First-principles data

According to r2SCAN+rVV10, Bi4O2(SO4)S3 [C2] has a ρ of 7.30 g/cm^3, an energy relative to competing phases of 35 meV per atom and an energy of cohesion of 3.95 eV atom⁻¹.
At the r2SCAN+rVV10 level, Cu2MoTe5 [P2] shows a ρ of 6.50 g/cm^3, an energy relative to competing phases of 57 meV per atom, an energy of cohesion of 3.44 eV atom⁻¹ and a DOS at E_F of 0.24 per eV per atom.
According to r2SCAN+rVV10, La2VTe4 [P21/m] has a ρ of 6.45 g/cm^3, an energy relative to competing phases of 51 meV per atom and an energy of cohesion of 4.82 eV atom⁻¹.
At the r2SCAN meta-GGA level, RuReO4 [P-421m] shows a ρ of 9.12 g/cm^3, an energy relative to competing phases of 78 meV per atom, an energy of cohesion of 5.60 eV atom⁻¹ and a DOS at E_F of 0.32 per eV per atom.
According to r2SCAN+rVV10, GeSiSe4 [P-42m] has a ρ of 4.53 g/cm^3, an energy relative to competing phases of 49 meV per atom and an energy of cohesion of 3.63 eV atom⁻¹.
According to r2SCAN meta-GGA, Nb2V5MnSiB4 [P4/mcc] has a ρ of 6.48 g/cm^3, an energy relative to competing phases of 48 meV per atom, an energy of cohesion of 6.01 eV atom⁻¹ and a DOS at E_F of 0.28 per eV per atom.
At the r2SCAN+rVV10 level, CuMgNiCoSe4 [P63/mmc] shows a ρ of 6.22 g/cm^3, an energy relative to competing phases of 95 meV per atom, an energy of cohesion of 3.86 eV atom⁻¹ and a DOS at E_F of 0.30 per eV per atom.
At the r2SCAN meta-GGA level, ZrNbWN5 [P21] shows a ρ of 6.87 g/cm^3 and an energy of cohesion of 6.57 eV atom⁻¹.
According to r2SCAN+rVV10, MnCuZnP2 [Immm] has a ρ of 6.16 g/cm^3, an energy relative to competing phases of 279 meV per atom, an energy of cohesion of 3.35 eV atom⁻¹ and a DOS at E_F of 0.30 per eV per atom.
According to r2SCAN meta-GGA, CuIn2GeO6 [P21/c] has a ρ of 6.69 g/cm^3, an energy relative to competing phases of 21 meV per atom and an energy of cohesion of 4.57 eV atom⁻¹.
According to r2SCAN meta-GGA, AgScS2 [I41md] has a ρ of 4.58 g/cm^3, an energy relative to competing phases of 47 meV per atom and an energy of cohesion of 4.58 eV atom⁻¹.
According to r2SCAN+rVV10, Sm2NiGeRu2O12 [P312] has a ρ of 6.32 g/cm^3.
At the r2SCAN+rVV10 level, LaBiO2 [P21/m] (no spin) shows a ρ of 7.13 g/cm^3, an energy of cohesion of 5.58 eV atom⁻¹ and a DOS at E_F of 0.077 per eV per atom.
At the r2SCAN meta-GGA level, Ag2AlSn3Ge3 [P-3m1] shows a ρ of 6.05 g/cm^3, an energy relative to competing phases of 69 meV per atom, an energy of cohesion of 3.37 eV atom⁻¹ and a DOS at E_F of 0.15 per eV per atom.
At the r2SCAN meta-GGA level, Ta7B2 [Pmmm] shows a ρ of 15.79 g/cm^3, an energy relative to competing phases of 25 meV per atom, an energy of cohesion of 7.96 eV atom⁻¹ and a DOS at E_F of 0.71 per eV per atom.
At the r2SCAN meta-GGA level, MgRu5 [C2/m] shows a ρ of 10.22 g/cm^3, an energy relative to competing phases of 74 meV per atom, an energy of cohesion of 5.50 eV atom⁻¹ and a DOS at E_F of 0.75 per eV per atom.
At the r2SCAN meta-GGA level, BaMn3Se4 [Cmcm] shows a ρ of 5.30 g/cm^3, an energy relative to competing phases of 105 meV per atom and an energy of cohesion of 3.94 eV atom⁻¹.
At the r2SCAN+rVV10 level, Cs2TlMnCl6 [Fm-3m] shows a ρ of 4.14 g/cm^3, an energy relative to competing phases of 11 meV per atom, an energy of cohesion of 3.34 eV atom⁻¹ and a DOS at E_F of 0.13 per eV per atom.
At the r2SCAN meta-GGA level, V2O5 [Cc] shows a ρ of 3.21 g/cm^3, an energy relative to competing phases of 15 meV per atom and an energy of cohesion of 5.81 eV atom⁻¹. In experiments on V2O5 (Pmmn), the density is 3.4 g/cm³ (given as relative density) and the cohesive energy is 5.6292 eV per atom (0 K).
At the r2SCAN meta-GGA level, GdIn3O6 [Ibca] shows a ρ of 7.20 g/cm^3, an energy relative to competing phases of 45 meV per atom and an energy of cohesion of 5.10 eV atom⁻¹.
At the r2SCAN+rVV10 level, In2SnO4 [Pbca] shows a ρ of 6.49 g/cm^3, an energy relative to competing phases of 45 meV per atom and an energy of cohesion of 4.62 eV atom⁻¹.
At the r2SCAN+rVV10 level, MoAuGeP3 [R3m] shows a ρ of 6.79 g/cm^3, an energy relative to competing phases of 145 meV per atom and an energy of cohesion of 4.31 eV atom⁻¹.
At the r2SCAN meta-GGA level, Hf2B [P-3m1] shows a ρ of 11.26 g/cm^3, an energy relative to competing phases of 219 meV per atom, an energy of cohesion of 6.62 eV atom⁻¹ and a DOS at E_F of 0.46 per eV per atom.
At the r2SCAN+rVV10 level, Bi2PN [P1] shows a ρ of 7.54 g/cm^3, an energy relative to competing phases of 82 meV per atom, an energy of cohesion of 3.46 eV atom⁻¹ and a DOS at E_F of 0.10 per eV per atom.